DFT results

| formula | symmetry | system | method | remark | result |
|---|---|---|---|---|---|
| isolated slab with 6 metal-atom layers built from bulk P42/nmc ZrO2 in the (110) orientation | - | HF adsorbed on both surfaces at 2 per 26 Å² each, indexed to lattice parameters 3.6, 3.6 and 5.2 Å | r²SCAN+rVV10 | not checked against measurements | longitudinal surface stress along the 5.08 Å edge of the surface cell (negative if compressive) 0.91 N/m; surface stress perpendicular to the 5.08 Å cell edge (tensile positive) 1.32 N/m; shear surface stress along the 5.08 Å cell edge (absolute value) 0.00 N/m |
| 4H-silicon carbide | - | O_C–O_C complex, 4H polytype, charge -1, spin 1/2, on the hexagonal site of C and the hexagonal site of C, about C1 symmetry, nucleus: Si with 1 O at 1.67 Å, 2 C at 1.87 to 1.88 Å and 1 Si at 2.35 Å, 2.92 Å from the atom with the most spin | PBEsol on HSE06 geometries | - | site spin magnetisation (Voronoi-cell integration) 0.048 electrons |
| rutile germania | - | point defect F_O, at the chemical-potential limit giving the lowest formation energy, Δμ(F) = -3.29 eV, Δμ(O) = -2.73 eV (elemental references) | r²SCAN with HSE06 band edges | not checked against measurements | E_form at the VBM (q = +1) -2.24 eV; formation energy (E_F = E_g/2) -0.36 eV |
| amorphous In-Ga-Zn oxide (In:Ga:Zn = 2:1:1) | - | Zn atom (bonded to 4 O and 1 H; to 4 O without the defect; 1.85 Å from the defect) at an O vacancy holding two H (charge +2; as one H on metal and a hydroxyl; the missing O was bonded to 1 In, 1 Ga and 1 Zn; nearest metals Ga at 1.8 Å, Zn at 2.1 Å, In at 2.1 Å, Ga at 3.0 Å and Zn at 3.6 Å) | HSE06 on r²SCAN geometries | such values missed their lab check; a learned potential made the glass; includes a lasting rearrangement of the glass | ⁶⁷Zn quadrupole coupling C_Q (eQV_zz/h) 37.3 MHz |
| gas-phase reaction SiF3(OMe) → SiHF3 + HCHO | - | - | transition-state theory on ωB97M-V//PBE0-D3(BJ) | not checked against measurements | log10 of the high-pressure-limit rate constant in s⁻¹ at 200 °C -24.5; log10 of the high-pressure-limit rate constant in s⁻¹ at 300 °C -18.0; log10 of the high-pressure-limit rate constant in s⁻¹ at 400 °C -13.3 |
| LaZn5 | P6/mmm | r2SCAN-relaxed structure | r²SCAN with spin–orbit coupling | - | resistivity–mean free path product for transport along a, constant-λ approximation 19.9 ×10⁻¹⁶ Ω m²; ρλ along the c axis at constant λ 14.0 ×10⁻¹⁶ Ω m²; resistivity × mean free path (constant MFP, based on direction-averaged conductivity) 17.4 ×10⁻¹⁶ Ω m² |
| C2H6 adsorbed on bare bixbyite Y2O3(111) | - | coverage 0.52 per nm², intact | r²SCAN+rVV10 | - | shortest interfacial H-Y bond, adsorbate H to substrate Y 2.64 Å; largest Δd(C-H) on adsorption 0.008 Å; largest Δd(C-C) on adsorption 0.001 Å |
| Ta(CH3)3Cl2* + SiH3* -> Ta(CH3)3Cl* + SiH3Cl* on Si-terminated TaSi2 (10-12) | - | - | optB88-vdW//rev-vdW-DF2 | this method puts whole depositions too far uphill | energy of reaction with all species adsorbed separately 0.49 eV |
| H-doped Σ5 (001) twist grain boundary of bcc Mo | - | GB solute coverage = 1.01 atoms nm⁻² | r²SCAN | this method missed its lab check | most negative segregation energy among the sites, from the most stable site in bulk Mo (negative = attractive) -0.91 eV |
| Hf0.5Zr0.5O2, polar orthorhombic phase (Pca21) | - | (111) film, -3% biaxial strain, one Hf16Zr16O64 SQS | r²SCAN | not checked against measurements | ε_r^S (static, mean) 22.2; ε_zz^S (static, z along the film normal) 24.1; average ion-clamped dielectric constant ε_∞ 4.89; long-axis (a) static dielectric constant, strain-clamped 19.1; static dielectric constant along b at fixed strain 23.4; static relative permittivity ε_r along the polar c-axis at constant strain 24.2 |
| Rh_5 on the (101) surface of α-cristobalite SiO2 bearing 4.9 F atoms per nm² | - | most stable configuration found, no reaction with the surface | r²SCAN+rVV10 | this method missed its lab check; rests on an intact structure that is metastable against reacting with the surface | E_form per atom (vs. bulk metal) 2.88 eV; per-atom atomization energy of the supported cluster, to free atoms and the bare surface 2.91 eV; fragmentation energy, N → 3 + 2 atoms, both fragments adsorbed 4.89 eV |
| electron-impact fragmentation of YI2 gas into the cation YI⁺ and the atomic anion I⁻ | - | - | B2GP-PLYP-D3(BJ)//ωB97X-D3(BJ) | not checked against measurements | 0 K thermochemical threshold energy 7.16 eV |
| one Nb atom on free-standing monolayer 1H-MoS2 with two S vacancies, one in each face and as close as they can be | - | at the transition state for passing through | r²SCAN+rVV10 | - | structural deformation energy of the sheet 4.44 eV |
| non-crystalline In–Ga–Zn oxide with [In]:[Ga]:[Zn] = 1:1:2 | - | Zn atom (bonded to 4 O at 1.92 to 2.09 Å), non-defective cell, melt-quench realization 4 | r²SCAN with semicore states | such values missed their lab check; a learned potential made the glass | ⁶⁷Zn quadrupole coupling C_Q (eQV_zz/h) 33.4 MHz |
| amorphous In-Ga mixed oxide with a molar In-to-Ga ratio of 3:1 | - | O atom (bonded to 2 In and 1 Ga; 2.74 Å from the defect) at an O vacancy (charge 0; the missing O was bonded to 3 In and 1 Ga; nearest metals In at 1.9 Å, In at 2.2 Å, In at 2.5 Å, Ga at 3.1 Å and Ga at 3.5 Å) | HSE06 on r²SCAN geometries | such values missed their lab check; a learned potential made the glass; it may ionize in a larger cell; includes a lasting rearrangement of the glass | ¹⁷O quadrupole coupling constant (C_Q) 5.84 MHz |
| germanium (Ge) | Fd-3m | shear plane (110), shear direction [001], remaining stresses zero | r²SCAN | - | strain normal to the shear plane at 1.4% shear strain 0.0 %; strain normal to the shear plane at 3.5% shear strain 0.0 %; strain normal to the shear plane at 7% shear strain 0.1 %; strain normal to the shear plane at 10.5% shear strain 0.2 %; strain normal to the shear plane at 14% shear strain 0.3 %; strain normal to the shear plane at 17.5% shear strain 0.6 % |